Computed values

1. beta′-LiNiPO4: r2SCAN+U rms displacement along one axis at 298 K (Li) 0.121 Å, rms displacement along one axis at 298 K (Ni) 0.068 Å, rms displacement along one axis at 298 K (P) 0.059 Å, rms displacement along one axis at 298 K (O) 0.077 Å
2. skutterudite IrAs3: r2SCAN rms displacement along one axis at 298 K (Ir) 0.051 Å, rms displacement along one axis at 298 K (As) 0.061 Å
3. ZrTe (P-6m2): r2SCAN rms displacement along one axis at 298 K (Zr) 0.068 Å, rms displacement along one axis at 298 K (Te) 0.068 Å
4. monoclinic CsSnCl3: r2SCAN+rVV10 rms displacement along one axis at 298 K (Cs) 0.200 Å, rms displacement along one axis at 298 K (Sn) 0.187 Å, rms displacement along one axis at 298 K (Cl) 0.207 Å
5. UB4O8 (C2/c): r2SCAN+U rms displacement along one axis at 298 K (U) 0.058 Å, rms displacement along one axis at 298 K (B) 0.059 Å, rms displacement along one axis at 298 K (O) 0.065 Å
6. CsSmCdTe3 (Cmcm): r2SCAN+rVV10 rms displacement along one axis at 298 K (Cs) 0.163 Å, rms displacement along one axis at 298 K (Sm) 0.118 Å, rms displacement along one axis at 298 K (Cd) 0.135 Å, rms displacement along one axis at 298 K (Te) 0.120 Å
7. BaO3 (Aea2): r2SCAN rms displacement along one axis at 298 K (Ba) 0.113 Å, rms displacement along one axis at 298 K (O) 0.139 Å
8. MgMnTeO6 (P312, #149): r2SCAN+U rms displacement along one axis at 298 K (Mg) 0.079 Å, rms displacement along one axis at 298 K (Mn) 0.057 Å, rms displacement along one axis at 298 K (Te) 0.054 Å, rms displacement along one axis at 298 K (O) 0.071 Å